First-principles data

monoclinic chromium diphosphide (100) surface in #12, 7.1 Å thick film by DFT-PBEsol → surface energy 1.75 J m⁻²
monoclinic La3Rh2Pt7 in #12, neutral point defect V_Rh, 36-atom supercell, referenced to the pure elements by DFT (r2SCAN) → ΔEf 0.63 eV
monoclinic YGa4ScN6 in #12 by BEEF-vdW (remark: doubtful: it includes the strain energy of another functional's geometry) → formation energy referenced to the C2/m phases of Y5ScN6 and Ga5ScN6 53.18 meV/atom
rhombohedral GeSbTe3 in #148 by HSE06+D3 → unit-cell edge length a 7.237 angstrom, unit-cell edge length c 21.63 angstrom, density ρ 5.861 g cm⁻³, mean nearest-neighbour (NN) spacing 2.648 angstrom, average layer-to-layer distance 7.209 angstrom
Mg2Zn3SSe4 in R3m, (11-20) surface, 4.0 Å film by HISS → electron affinity 3.07 eV
BeZn2S3 in Imm2 by r2SCAN+D3(BJ)-ATM (remark: doubtful) → electron band mass 0.42 mₑ
orthorhombic RuWO5 in #51, neutral point defect V_O (next to 2 Ru), 28 atoms/cell by revTPSS → N(E) within ~0.4 eV of EF 0.348 states/eV per atom
Nb5Te4 in I4/m, Cd substituting for Nb (12-fold site), 1 in 15 by hybrid DFT (HSE06) → N(E) within ~0.4 eV of EF 0.510 states/eV per atom
Sr4Ga3Ge in Pmm2, neutral O interstitial, 32-atom cell by vdW-DF-C09 → N(E) within ~0.4 eV of EF 0.590 states/eV per atom
monoclinic Ti3Rh6Fe2Co in #12 by PBEsol+DMFT → largest long-lived d-shell local moment in the paramagnetic state 2.007 Bohr magnetons, largest unscreened (instantaneous) d-shell local moment 2.458 Bohr magnetons
tetragonal CuIn5 (100) surface in #140, 10.4 Å thick film by WC → N(E) within ~0.2 eV of EF 0.442 states/eV per atom
tetragonal Y2AgGa9 in #123 by DFT-PBEsol → N(E) within ~0.4 eV of EF 0.308 states/eV per atom
orthorhombic ordered Zr1.5Ti1.5Au in #25, neutral point defect V_Au (site 2 of 2), 32 atoms/cell by DFT (r2SCAN) → average nearest-neighbor outward relaxation at the defect site 0.026 angstrom, maximum atomic displacement in the host lattice 0.184 angstrom
triclinic SrCaWO5 in #1 by DFT (r2SCAN) → E_form -2.91 eV per atom
tetragonal SrSnS2F (100) surface in #129, 3.9 Å thick film by r2SCAN+SOC → work function 5.07 eV
monoclinic Cs3AgAuI in #15 by hybrid DFT (HSE06) → E_form -0.62 eV per atom